- polar orthorhombic (Pca21) HfO2 with Mg on 3.12% of the cation sites and compensating vacancies on 1.56% of the O sites, (111) film at +2% biaxial strain, one quasi-random Hf31MgO63 cell, uniform polarization reversal with oxygen crossing the cation planes, through Pbcm: r²SCAN (remark: the same calculation in r2SCAN+rVV10 missed its lab check; real films switch at far lower fields) Ec,int from the path's maximum slope, forward direction 19.3 MV/cm, backward-switching intrinsic Ec, from the steepest gradient of the energy–polarization path 18.5 MV/cm
- polar orthorhombic (Pca21) Hf0.5Zr0.5O2 with uncompensated vacancies on 3.12% of the O sites, stress-free, one quasi-random Hf16Zr16O62 cell, uniform polarization reversal through the tetragonal structure: LDA (remark: the same calculation in r2SCAN+rVV10 missed its lab check; real films switch at far lower fields) Ec,int from the path's maximum slope, forward direction 15.2 MV/cm, backward-switching intrinsic Ec, from the steepest gradient of the energy–polarization path 15.2 MV/cm
- polar orthorhombic (Pca21) Hf0.5Zr0.5O2 with Al on 6.25% of the cation sites and compensating vacancies on 1.56% of the O sites, Hf15Zr15Al2O63 SQS (one configuration), (111) film strained biaxially by 0%, collective polarization reversal, anions crossing the cation planes, Pbcm-mediated: PBEsol (remark: the same calculation in r2SCAN+rVV10 missed its lab check; real films switch at far lower fields) Ec,int from the path's maximum slope, forward direction 17.5 MV/cm, backward-switching intrinsic Ec, from the steepest gradient of the energy–polarization path 15.9 MV/cm
- polar o-phase HfO2 with Ce on 12.5% of cation sites, the dopants occupying neighbouring cation planes one after another, perpendicular to the Pca2_1 c axis, polarization flipped uniformly in a stress-free Hf28Ce4O64 cell, Pbcm route with oxygen moving to the other side of the cation planes: r²SCAN (remark: the same calculation in r2SCAN+rVV10 missed its lab check; real films switch at far lower fields) Ec,int from the path's maximum slope, forward direction 16.9 MV/cm, backward-switching intrinsic Ec, from the steepest gradient of the energy–polarization path 16.9 MV/cm
- polar orthorhombic (Pca21) ZrO2 with Y on 6.25% of the cation sites and compensating vacancies on 1.56% of the O sites, Zr30Y2O63 SQS (one configuration), (001) film strained biaxially by 0%, collective polarization reversal, anions crossing the cation planes, Pbcm-mediated: r²SCAN (remark: the same calculation in r2SCAN+rVV10 missed its lab check; real films switch at far lower fields) Ec,int from the path's maximum slope, forward direction 15.9 MV/cm, backward-switching intrinsic Ec, from the steepest gradient of the energy–polarization path 15.4 MV/cm
- polar orthorhombic (space group No. 29, Pca2_1) HfO2 containing Ta on 12.5% of cation sites and compensating cation-site vacancies on 3.12% of cation sites, stress-free, single Hf27Ta4O64 special quasirandom structure, collective polarization reversal through the nonpolar tetragonal intermediate: r²SCAN (remark: the same calculation in r2SCAN+rVV10 missed its lab check; the tetragonal structure is distorted; real films switch at far lower fields) Ec,int from the path's maximum slope, forward direction 12.2 MV/cm, backward-switching intrinsic Ec, from the steepest gradient of the energy–polarization path 12.2 MV/cm
- polar orthorhombic (Pca21) HfO2 with Ce on 6.25% of the cation sites, (111) film at -3% biaxial strain, one quasi-random Hf30Ce2O64 cell, uniform polarization reversal with oxygen crossing the cation planes, through Pbcm: r2SCAN+rVV10 (remark: this method missed its lab check; real films switch at far lower fields) Ec,int from the path's maximum slope, forward direction 17.3 MV/cm, backward-switching intrinsic Ec, from the steepest gradient of the energy–polarization path 16.3 MV/cm
- polar orthorhombic (Pca21) Hf0.5Zr0.5O2 with Gd on 6.25% of the cation sites and compensating vacancies on 1.56% of the O sites, Hf15Zr15Gd2O63 SQS (one configuration), (111) film strained biaxially by -3%, collective polarization reversal, anions crossing the cation planes, Pbcm-mediated: LDA (remark: the same calculation in r2SCAN+rVV10 missed its lab check; real films switch at far lower fields) Ec,int from the path's maximum slope, forward direction 13.3 MV/cm, backward-switching intrinsic Ec, from the steepest gradient of the energy–polarization path 13.5 MV/cm
- HfO2 (Pca2₁), (001) film, ε_biax = +1%, homogeneous ferroelectric switching, oxygen-crossing path, Pbcm intermediate structure: r²SCAN (remark: the same calculation in r2SCAN+rVV10 missed its lab check; real films switch at far lower fields) Ec,int from the path's maximum slope, forward direction 18.3 MV/cm, backward-switching intrinsic Ec, from the steepest gradient of the energy–polarization path 18.3 MV/cm
- polar orthorhombic (Pca21) ZrO2 with Al on 12.5% of the cation sites and compensating vacancies on 3.12% of the O sites, stress-free, single Zr28Al4O62 special quasirandom structure, collective polarization reversal through the Pbcm intermediate with oxygen crossing the cation planes: r²SCAN (remark: the same calculation in r2SCAN+rVV10 missed its lab check; the polar phase is strongly distorted; real films switch at far lower fields) Ec,int from the path's maximum slope, forward direction 19.2 MV/cm, backward-switching intrinsic Ec, from the steepest gradient of the energy–polarization path 14.7 MV/cm
- Al- and F-doped o-ZrO2 (Pca2₁), Al on 6.25% of cation sites and F on 3.12% of anion sites, mechanically free, single SQS configuration Zr30Al2O62F2, uniform polarization flip, spacer layers turn polar and polar layers turn into spacers: r2SCAN+rVV10 (remark: this method missed its lab check; real films switch at far lower fields) Ec,int from the path's maximum slope, forward direction 7.2 MV/cm, backward-switching intrinsic Ec, from the steepest gradient of the energy–polarization path 4.0 MV/cm
- polar orthorhombic (Pca21) HfO2 with Ba on 3.12% of the cation sites and compensating vacancies on 1.56% of the O sites, (111) film at +1% biaxial strain, one quasi-random Hf31BaO63 cell, uniform polarization reversal with oxygen crossing the cation planes, through Pbcm: LDA (remark: the same calculation in r2SCAN+rVV10 missed its lab check; real films switch at far lower fields) Ec,int from the path's maximum slope, forward direction 21.3 MV/cm, backward-switching intrinsic Ec, from the steepest gradient of the energy–polarization path 19.1 MV/cm
- wz-AlN with In on 25% of all cation sites, added plane by plane to adjacent (0001) layers, Al36In12N48 cell at zero stress, uniform ferroelectric switching through the h-BN-like structure: PBEsol (remark: the same calculation in r2SCAN+rVV10 missed its lab check; real films switch at far lower fields) Ec,int from the path's maximum slope, forward direction 35.9 MV/cm, backward-switching intrinsic Ec, from the steepest gradient of the energy–polarization path 35.9 MV/cm
- ferroelectric orthorhombic (Pca2_1) HfO2 with 1.56% uncompensated oxygen vacancies (per O site), (111) film at +2% biaxial strain, Hf32O63 cell, uniform polarization reversal through the tetragonal structure: r2SCAN+rVV10 (remark: this method missed its lab check; real films switch at far lower fields) Ec,int from the path's maximum slope, forward direction 14.9 MV/cm, backward-switching intrinsic Ec, from the steepest gradient of the energy–polarization path 15.3 MV/cm
- wurtzite GaN alloyed with Zn and Nb at 16.7% and 8.33% of the cation sites, respectively, stress-free, single Ga36Zn8Nb4N48 special quasirandom structure, collective polarization reversal through the hexagonal-BN-like intermediate: PBEsol (remark: the same calculation in r2SCAN+rVV10 missed its lab check; real films switch at far lower fields) Ec,int from the path's maximum slope, forward direction 31.2 MV/cm, backward-switching intrinsic Ec, from the steepest gradient of the energy–polarization path 30.2 MV/cm
- polar orthorhombic (Pca21) ZrO2 with Mg on 3.12% of the cation sites and compensating vacancies on 1.56% of the O sites, (001) film, -1% biaxial strain, Zr31MgO63 SQS cell, homogeneous polarization switching via the tetragonal phase: r2SCAN+rVV10 (remark: this method missed its lab check; real films switch at far lower fields) Ec,int from the path's maximum slope, forward direction 8.8 MV/cm, backward-switching intrinsic Ec, from the steepest gradient of the energy–polarization path 7.2 MV/cm
- wurtzite AlN alloyed with Ca and Si at 25% and 25% of the cation sites, respectively, stress-free, single Al24Ca12Si12N48 special quasirandom structure, collective polarization reversal through the hexagonal-BN-like intermediate: LDA (remark: the same calculation in r2SCAN+rVV10 missed its lab check; real films switch at far lower fields) Ec,int from the path's maximum slope, forward direction 43.2 MV/cm, backward-switching intrinsic Ec, from the steepest gradient of the energy–polarization path 31.8 MV/cm
- orthorhombic Pca2_1 HfO2 with Y and Ce on 6.25% and 3.12% of the cation sites and compensating V_O on 1.56% of the O sites, stress-free, single Hf29Y2CeO63 special quasirandom structure, collective polarization reversal through the Pbcm intermediate with oxygen crossing the cation planes: r²SCAN (remark: the same calculation in r2SCAN+rVV10 missed its lab check; real films switch at far lower fields) Ec,int from the path's maximum slope, forward direction 17.9 MV/cm, backward-switching intrinsic Ec, from the steepest gradient of the energy–polarization path 20.2 MV/cm
- polar o-phase HfO2 with Si on 6.25% of cation sites, the dopants occupying neighbouring cation planes one after another, perpendicular to the Pca2_1 c axis, σ = 0, Hf30Si2O64 cell, uniform +P → tetragonal → −P switching: LDA (remark: the same calculation in r2SCAN+rVV10 missed its lab check; the tetragonal structure is distorted; real films switch at far lower fields) Ec,int from the path's maximum slope, forward direction 10.3 MV/cm, backward-switching intrinsic Ec, from the steepest gradient of the energy–polarization path 10.3 MV/cm
- polar orthorhombic (Pca21) HfO2 with B on 12.5% of the cation sites and compensating vacancies on 3.12% of the O sites, stress-free, single Hf28B4O62 special quasirandom structure, collective polarization reversal through the Pbcm intermediate with oxygen crossing the cation planes: r²SCAN (remark: the same calculation in r2SCAN+rVV10 missed its lab check; real films switch at far lower fields) Ec,int from the path's maximum slope, forward direction 39.3 MV/cm, backward-switching intrinsic Ec, from the steepest gradient of the energy–polarization path 46.8 MV/cm
- orthorhombic Pca2_1 ZrO2 with Al and Sc on 3.12% and 3.12% of the cation sites and compensating V_O on 1.56% of the O sites, mechanically free, single SQS configuration Zr30AlScO63, uniform polarization flip, spacer layers turn polar and polar layers turn into spacers: r²SCAN (remark: the same calculation in r2SCAN+rVV10 missed its lab check; real films switch at far lower fields) Ec,int from the path's maximum slope, forward direction 6.6 MV/cm, backward-switching intrinsic Ec, from the steepest gradient of the energy–polarization path 4.8 MV/cm
- polar orthorhombic (Pca21) Hf0.5Zr0.5O2 with S on 3.12% of the anion sites, stress-free, single Hf16Zr16O62S2 special quasirandom structure, collective polarization reversal through the Pbcm intermediate with oxygen crossing the cation planes: LDA (remark: the same calculation in r2SCAN+rVV10 missed its lab check; real films switch at far lower fields) Ec,int from the path's maximum slope, forward direction 13.2 MV/cm, backward-switching intrinsic Ec, from the steepest gradient of the energy–polarization path 13.0 MV/cm
- Y-doped wurtzite AlN with Y on 8.33% of cation sites, confined to alternate (0001) planes, Al44Y4N48 cell at zero stress, uniform ferroelectric switching through the h-BN-like structure: r2SCAN+rVV10 (remark: this method missed its lab check; real films switch at far lower fields) Ec,int from the path's maximum slope, forward direction 31.5 MV/cm, backward-switching intrinsic Ec, from the steepest gradient of the energy–polarization path 31.6 MV/cm
- polar orthorhombic (Pca21) HfO2 with Ba on 3.12% of the cation sites and compensating vacancies on 1.56% of the O sites, mechanically free, single SQS configuration Hf31BaO63, uniform polarization flip, spacer layers turn polar and polar layers turn into spacers: r2SCAN+rVV10 (remark: this method missed its lab check; another path to the same state is lower; real films switch at far lower fields) Ec,int from the path's maximum slope, forward direction 16.5 MV/cm, backward-switching intrinsic Ec, from the steepest gradient of the energy–polarization path 14.2 MV/cm
- polar orthorhombic (Pca21) Hf0.5Zr0.5O2 with Er on 6.25% of the cation sites and compensating vacancies on 1.56% of the O sites, mechanically free, single SQS configuration Hf15Zr15Er2O63, uniform polarization flip, spacer layers turn polar and polar layers turn into spacers: r2SCAN+rVV10 (remark: this method missed its lab check; real films switch at far lower fields) Ec,int from the path's maximum slope, forward direction 10.5 MV/cm, backward-switching intrinsic Ec, from the steepest gradient of the energy–polarization path 9.3 MV/cm
- Si-substituted Pca2₁ ZrO2, 6.25% of cation sites, (111) film, +1% biaxial strain, Zr30Si2O64 SQS cell, homogeneous polarization switching via the tetragonal phase: LDA (remark: the same calculation in r2SCAN+rVV10 missed its lab check; the polar phase is strongly distorted; real films switch at far lower fields) Ec,int from the path's maximum slope, forward direction 10.6 MV/cm, backward-switching intrinsic Ec, from the steepest gradient of the energy–polarization path 21.6 MV/cm
- wurtzite Al0.67Sc0.33N with B on 4.17% of the cation sites, stress-free, one quasi-random Al30Sc16B2N48 cell, uniform polarization reversal through the layered hexagonal structure: r²SCAN (remark: the same calculation in r2SCAN+rVV10 missed its lab check; real films switch at far lower fields) Ec,int from the path's maximum slope, forward direction 17.4 MV/cm, backward-switching intrinsic Ec, from the steepest gradient of the energy–polarization path 16.6 MV/cm
- Ti-substituted Pca2₁ Hf0.5Zr0.5O2, 6.25% of cation sites, (111) film, 0% biaxial strain, Hf15Zr15Ti2O64 SQS cell, homogeneous polarization switching via the tetragonal phase: PBEsol (remark: the same calculation in r2SCAN+rVV10 missed its lab check; real films switch at far lower fields) Ec,int from the path's maximum slope, forward direction 12.6 MV/cm, backward-switching intrinsic Ec, from the steepest gradient of the energy–polarization path 13.8 MV/cm
- wurtzite Ga0.75Sc0.25N with La on 4.17% of the cation sites, stress-free, one quasi-random Ga34Sc12La2N48 cell, uniform polarization reversal through the layered hexagonal structure: r2SCAN+rVV10 (remark: this method missed its lab check; real films switch at far lower fields) Ec,int from the path's maximum slope, forward direction 25.0 MV/cm, backward-switching intrinsic Ec, from the steepest gradient of the energy–polarization path 24.8 MV/cm
- polar orthorhombic (Pca21) ZrO2 with Ba on 3.12% of the cation sites and compensating vacancies on 1.56% of the O sites, mechanically free, single SQS configuration Zr31BaO63, uniform polarization flip, spacer layers turn polar and polar layers turn into spacers: r²SCAN (remark: the same calculation in r2SCAN+rVV10 missed its lab check; real films switch at far lower fields) Ec,int from the path's maximum slope, forward direction 9.0 MV/cm, backward-switching intrinsic Ec, from the steepest gradient of the energy–polarization path 7.3 MV/cm
- Te-substituted Pca2₁ Hf0.5Zr0.5O2, 6.25% of cation sites, stress-free, single Hf15Zr15Te2O64 special quasirandom structure, collective polarization reversal through the Pbcm intermediate with oxygen crossing the cation planes: r2SCAN+rVV10 (remark: this method missed its lab check; real films switch at far lower fields) Ec,int from the path's maximum slope, forward direction 17.3 MV/cm, backward-switching intrinsic Ec, from the steepest gradient of the energy–polarization path 17.4 MV/cm
- orthorhombic Pca2_1 HfO2 with La and Sc on 6.25% and 6.25% of the cation sites and compensating V_O on 3.12% of the O sites, stress-free, single Hf28La2Sc2O62 special quasirandom structure, collective polarization reversal through the nonpolar tetragonal intermediate: r²SCAN (remark: the same calculation in r2SCAN+rVV10 missed its lab check; the tetragonal structure is no minimum here, so the path may pass by others; real films switch at far lower fields) Ec,int from the path's maximum slope, forward direction 13.9 MV/cm, backward-switching intrinsic Ec, from the steepest gradient of the energy–polarization path 10.3 MV/cm